Computed values

* La3Zn2In2 (space group C2/m, #12): r2SCAN In 5s electron count per atom (filled states) 1.2, In 5s-band center vs. EF (occupied states) -5.31 eV, In 5p electron count per atom (filled states) 2.2, In 5p-band center vs. EF (occupied states) -1.49 eV
* Tl4YAc3S8 (space group R-3m, #166): r2SCAN+rVV10 Tl 6s electron count per atom (filled states) 1.9, centroid of the occupied Tl 6s PDOS (E_VBM = 0) -4.25 eV, Tl 6p electron count per atom (filled states) 0.9, Y 4d electron count per atom (filled states) 1.6, Ac 6d electron count per atom (filled states) 1.8, Ac 5f electron count per atom (filled states) 0.5
* Sc4AuGeO (space group Cmcm): r2SCAN Sc 3d electron count per atom (filled states) 1.8, Sc 3d-band center vs. EF (occupied states) -2.20 eV, Au 5d electron count per atom (filled states) 9.5, Au 5d-band center vs. EF (occupied states) -5.18 eV, Ge 4s electron count per atom (filled states) 1.5, Ge 4s-band center vs. EF (occupied states) -8.76 eV
* RbCeGaS4 (space group P21/m, #11): r2SCAN+rVV10 Rb 4p electron count per atom (filled states) 6.0, centroid of the occupied Rb 4p PDOS (E_VBM = 0) -10.28 eV, Ce 5d electron count per atom (filled states) 2.0, Ce 4f electron count per atom (filled states) 1.0, centroid of the occupied Ce 4f PDOS (E_VBM = 0) -1.24 eV, Ga 4s electron count per atom (filled states) 0.9
* C14 MgCo2 (space group P63/mmc, #194): r2SCAN Co 3d electron count per atom (filled states) 7.9, Co 3d-band center vs. EF (occupied states) -2.69 eV
* TiCl3 (space group P31, #144): r2SCAN+U+rVV10 Ti 3d electron count per atom (filled states) 2.4, centroid of the occupied Ti 3d PDOS (E_VBM = 0) -2.50 eV, Cl 3p electron count per atom (filled states) 5.4, centroid of the occupied Cl 3p PDOS (E_VBM = 0) -3.18 eV
* CrPt2Zn (space group I4/mmm, #139): r2SCAN Cr 3d electron count per atom (filled states) 5.0, Cr 3d-band center vs. EF (occupied states) -2.08 eV, Pt 5d electron count per atom (filled states) 9.1, Pt 5d-band center vs. EF (occupied states) -3.70 eV, Zn 3d electron count per atom (filled states) 10, Zn 3d-band center vs. EF (occupied states) -7.39 eV
* Ba8Bi5Se (space group I-4): r2SCAN+rVV10 Ba 5p electron count per atom (filled states) 6.0, Ba 5p-band center vs. EF (occupied states) -13.44 eV, Bi 6s electron count per atom (filled states) 1.8, Bi 6s-band center vs. EF (occupied states) -9.35 eV, Bi 6p electron count per atom (filled states) 4.8, Bi 6p-band center vs. EF (occupied states) -0.81 eV
* Sr2P (space group Cmce, #64): r2SCAN+rVV10 P 3p electron count per atom (filled states) 5.0, P 3p-band center vs. EF (occupied states) -1.89 eV
* ZrRu4Si2 (space group Pnma): r2SCAN Zr 4d electron count per atom (filled states) 2.9, Zr 4d-band center vs. EF (occupied states) -3.10 eV, Ru 4d electron count per atom (filled states) 7.4, Ru 4d-band center vs. EF (occupied states) -3.11 eV, Si 3p electron count per atom (filled states) 2.6, Si 3p-band center vs. EF (occupied states) -4.65 eV
* MnCr2RuO8 (space group Cmmm, #65): r2SCAN+U O 2p electron count per atom (filled states) 4.9, O 2p-band center vs. EF (occupied states) -3.97 eV
* C9H11Cl2NO2 (space group C2/m, #12): r2SCAN+rVV10 C 2p electron count per atom (filled states) 2.7, centroid of the occupied C 2p PDOS (E_VBM = 0) -4.95 eV, H 1s electron count per atom (filled states) 0.7, centroid of the occupied H 1s PDOS (E_VBM = 0) -5.00 eV, O 2p electron count per atom (filled states) 4.5, centroid of the occupied O 2p PDOS (E_VBM = 0) -3.01 eV
* CdTe (space group Pbca, #61): r2SCAN+rVV10 Cd 4d electron count per atom (filled states) 10, centroid of the occupied Cd 4d PDOS (E_VBM = 0) -8.39 eV, Te 5s electron count per atom (filled states) 1.9, centroid of the occupied Te 5s PDOS (E_VBM = 0) -10.77 eV, Te 5p electron count per atom (filled states) 5.1, centroid of the occupied Te 5p PDOS (E_VBM = 0) -1.98 eV
* CaLa2Cu4Si4 (space group Immm): r2SCAN La 5d electron count per atom (filled states) 2.4, La 5d-band center vs. EF (occupied states) -2.46 eV, La 4f electron count per atom (filled states) 0.2, La 4f-band center vs. EF (occupied states) -1.88 eV, Cu 3d electron count per atom (filled states) 9.7, Cu 3d-band center vs. EF (occupied states) -3.38 eV
* Ca3Al2N4 (space group P212121): r2SCAN Al 3p electron count per atom (filled states) 1.0, centroid of the occupied Al 3p PDOS (E_VBM = 0) -2.76 eV, N 2p electron count per atom (filled states) 4.7, centroid of the occupied N 2p PDOS (E_VBM = 0) -1.61 eV
* Mg4P6N12Te (space group I-43m, #217): r2SCAN P 3p electron count per atom (filled states) 1.4, centroid of the occupied P 3p PDOS (E_VBM = 0) -6.87 eV, N 2p electron count per atom (filled states) 4.5, centroid of the occupied N 2p PDOS (E_VBM = 0) -3.42 eV, Te 5s electron count per atom (filled states) 1.8, centroid of the occupied Te 5s PDOS (E_VBM = 0) -9.06 eV
* Y2AgAu3Ga4 (space group P-4m2, #115): r2SCAN Y 4d electron count per atom (filled states) 2.0, Y 4d-band center vs. EF (occupied states) -2.34 eV, Ag 4d electron count per atom (filled states) 9.7, Ag 4d-band center vs. EF (occupied states) -5.32 eV, Au 5d electron count per atom (filled states) 9.5, Au 5d-band center vs. EF (occupied states) -5.43 eV
* LaPd6Au5 (space group Immm, #71): r2SCAN La 5d electron count per atom (filled states) 2.2, La 5d-band center vs. EF (occupied states) -3.27 eV, La 4f electron count per atom (filled states) 0.3, La 4f-band center vs. EF (occupied states) -2.41 eV, Pd 4d electron count per atom (filled states) 9.4, Pd 4d-band center vs. EF (occupied states) -2.27 eV
* Y2GeTe (space group R3m, #160): r2SCAN+rVV10 Y 4d electron count per atom (filled states) 1.9, Ge 4s electron count per atom (filled states) 1.4, Ge 4s-band center vs. EF (occupied states) -7.78 eV, Ge 4p electron count per atom (filled states) 3.3, Ge 4p-band center vs. EF (occupied states) -1.33 eV, Te 5s electron count per atom (filled states) 1.7
* TaCuAl (space group Amm2, #38): r2SCAN Ta 5d electron count per atom (filled states) 4.2, Ta 5d-band center vs. EF (occupied states) -1.77 eV, Cu 3d electron count per atom (filled states) 9.7, Cu 3d-band center vs. EF (occupied states) -3.51 eV, Al 3p electron count per atom (filled states) 2.5, Al 3p-band center vs. EF (occupied states) -3.67 eV
* RbTbTe2 (space group R-3m, #166): r2SCAN+rVV10 Rb 4p electron count per atom (filled states) 6.0, centroid of the occupied Rb 4p PDOS (E_VBM = 0) -11.19 eV, Tb 5d electron count per atom (filled states) 1.8, Te 5s electron count per atom (filled states) 1.7, centroid of the occupied Te 5s PDOS (E_VBM = 0) -10.06 eV, Te 5p electron count per atom (filled states) 4.8
* HfNi4Ir (space group F-43m, #216): r2SCAN Hf 5d electron count per atom (filled states) 3.2, Hf 5d-band center vs. EF (occupied states) -2.99 eV, Ni 3d electron count per atom (filled states) 8.8, Ni 3d-band center vs. EF (occupied states) -2.06 eV, Ir 5d electron count per atom (filled states) 8.1, Ir 5d-band center vs. EF (occupied states) -2.79 eV
* Lu2TiO5 (space group C2/c, #15): r2SCAN Lu 5d electron count per atom (filled states) 1.2, centroid of the occupied Lu 5d PDOS (E_VBM = 0) -2.66 eV, Lu 4f electron count per atom (filled states) 14, centroid of the occupied Lu 4f PDOS (E_VBM = 0) -1.62 eV, Ti 3d electron count per atom (filled states) 1.9, centroid of the occupied Ti 3d PDOS (E_VBM = 0) -3.10 eV
* CoO (space group R-3m, #166): r2SCAN+U Co 3d electron count per atom (filled states) 7.2, centroid of the occupied Co 3d PDOS (E_VBM = 0) -2.92 eV, O 2p electron count per atom (filled states) 5.3, centroid of the occupied O 2p PDOS (E_VBM = 0) -3.70 eV